Formula & Space group & Case & lab value & Method & Result \\
\hline
GaSb & I-4m2 & - & GaSb (F-43m): formation enthalpy = -41.8 kJ/mol (298 K) & r2SCAN+rVV10 & ΔEf 0.05 eV atom⁻¹ \\
hexagonal cadmium hydroxide & - & - & - & hybrid DFT (HSE06) & computed direct gap Eg^dir 3.85 eV \\
orthorhombic VTaO5 & Pnma & - & - & DFT (r2SCAN) & net spin moment 0.00 μB/atom \\
scheelite-type ZnCaF4 & - & - & - & vdW-DF3-opt2 & net spin moment 0.00 μB/atom \\
monoclinic ruthenium tetraphosphide & - & - & - & r2SCAN, averaged at 300 K & average hole effective mass 0.59 m_e \\
tetragonal Pt2TiLi & I4/mmm & - & - & DFT (r2SCAN) & solar absorptivity of a planar surface 38 %; LSPR quality factor −ε′/ε″ (λ = 350 nm) 0.15; reflectance R at λ = 350 nm 53 %; visible light transmission (VLT) at 10 nm film thickness 21 %; reflectance difference between polarizations at 350 nm 3 points; intermediate-to-maximum principal plasma frequency ratio 0.33 \\
hexagonal indium monotelluride & P63/mmc & - & InTe (tetragonal, I4/mcm): hole mass = 0.26 m_e & a calculation of effective masses (r2SCAN on LDA's structure, without spin-orbit coupling) & hole effective mass in the lightest direction 0.10 m_e; hole effective mass in the heaviest direction 1.05 m_e; density of states effective mass of holes mdh 0.51 m_e; energy separation between the highest and second-highest valence bands at the VBM k-point 1.08 eV; smallest energy separation to the next band among states near the valence band maximum 0.99 eV; average effective mass of the heavier carrier 0.26 m_e \\
monoclinic TlKO & C2/m & - & - & HSE06, on the structure from r2SCAN+rVV10 & optical dielectric constant ε∞ calculated with HSE06 4.55 \\
cubic cadmium aluminum selenide & Fd-3m & - & - & an optimally tuned hybrid (PBE-based, with a spin-orbit correction) & computed optimally tuned hybrid-functional separation between the lowest direct gap and the fundamental gap 0.00 eV \\
trigonal ScAgS2 & P3121 & - & - & DFT (r2SCAN) & density ρ 4.56 g/cm^3; energy relative to the most stable decomposition products -7 meV atom⁻¹; cohesive energy 4.63 eV atom⁻¹ \\
orthorhombic indium antimonate & Cmmm & - & - & a calculation of effective masses (r2SCAN on HSE06's structure, without spin-orbit coupling) & hole effective mass in the lightest direction 1.24 m_e; hole effective mass in the heaviest direction 2.29 m_e; energy separation between the highest and second-highest valence bands at the VBM k-point 0.53 eV; minimum vertical separation between the two lowest conduction bands near the CBM (r2SCAN) 3.90 eV; smallest energy separation to the next band among states near the valence band maximum 0.42 eV \\
tetragonal ZnNa2Br4 & I-42m & - & - & r2SCAN+rVV10 & ΔEf -1.39 eV atom⁻¹ \\
triclinic CdPbP2Se6 & P-1 & - & - & DFT (r2SCAN) & density ρ 5.13 g/cm^3; cohesive energy 2.98 eV atom⁻¹ \\
monoclinic MoKRbO4 & C2/m & - & - & DFT (r2SCAN) & net spin moment 0.00 μB/atom \\
orthorhombic CdBa2Se3 & Pnma & - & - & r2SCAN+rVV10 & density ρ 5.53 g/cm^3; energy relative to the most stable decomposition products 16 meV atom⁻¹; cohesive energy 4.17 eV atom⁻¹ \\
tetragonal Sn2PbLi3 & P4/mmm & - & - & DFT (r2SCAN) & electron-phonon resistivity at 300 K along the direction of highest conductivity 9.37 uOhm cm; resistivity anisotropy ρ_max/ρ_min 2.28; phonon-limited resistivity at 77 K from the Ziman formula (r2SCAN) 2.39 uOhm cm; r2SCAN phonon-limited TCR at 300 K 0.347 % per K; r2SCAN Drude scattering time τ at 300 K 5.9 fs; r2SCAN plasma frequency 8.48 eV \\
orthorhombic Cs2GeCl4 & Cmcm & no spin & - & r2SCAN+rVV10 & computed direct gap Eg^dir 2.28 eV \\
tetragonal CuBiOI2 & P4/nmm & - & - & rev-vdW-DF2 & volume 25.4 Å3/atom \\
MoIrSi & Pnma & - & - & r2SCAN, from the Fermi surface & average unscreened plasma frequency 1.55 eV \\
monoclinic AcBO3 & P21/m & temperature: 300 & - & DFT (r2SCAN) & lattice contribution to the thermal conductivity at 300 K, maximized over direction (Boltzmann equation, r2SCAN functional) 4.17 W/(m K); lattice thermal conductivity along the least conductive direction at 300 K (BTE, r2SCAN) 2.52 W/(m K); ratio of κL in the most conductive direction to that in the least conductive at 300 K (Boltzmann transport, r²SCAN) 1.66; average LTC at 300 K excluding isotope scattering, from r2SCAN Boltzmann transport calculations 3.40 W/(m K); mean phonon Γ/ω (r2SCAN, 300 K) 3.8 %; κ-weighted median phonon MFP (r2SCAN, BTE, 300 K) 23.5 nm \\
alpha-PbO2 & Pbcn & - & density = 9.67 g/cm³ (α); PbO2 (P42/mnm): cohesive energy = 970.7 kJ/mol (standard enthalpy of atomisation at 298 K) & r2SCAN+rVV10 & density ρ 9.79 g/cm^3; energy relative to the most stable decomposition products -57 meV atom⁻¹; cohesive energy 3.96 eV atom⁻¹; DOS(EF) 0.02 per eV per atom \\
tetragonal Ca2C & P4/mmm & - & - & DFT (r2SCAN) & volume 28.4 Å3/atom \\
rhombohedral LuTlF6 & R-3 & - & - & DFT (r2SCAN) & computed direct gap Eg^dir 3.94 eV \\
monoclinic TbKGeS4 & P21 & - & - & DFT (r2SCAN) & ΔEf -1.47 eV atom⁻¹ \\